Calculated properties

| Crystal | Case | Theory | Remark | Zero-point correction to the reaction energy (from the separated reactants to the product) [eV] |
|---|---|---|---|---|
| Si₀.₅Ge₀.₅(100) (2×1) reconstruction with one Cl on each atom of the dimers | etch step (*Ge)2(*SiCl)GeCl + Cl(g) → Ge-Cl-Si, with the radical bridging the two atoms whose bond has parted (Cl• breaking the Ge-Si dimer bond, from the Ge side), initial-state d(Ge–Cl) = 2.16 Å, d(Ge–Ge) = 2.44, 2.45 Å, d(Ge–Si) = 2.47 Å, 1.22 nm² surface cell | r2SCAN+rVV10 | its electronic state is in doubt; one random arrangement of the alloy; other bonds change too; without the halogen atom's spin-orbit coupling | 0.03 |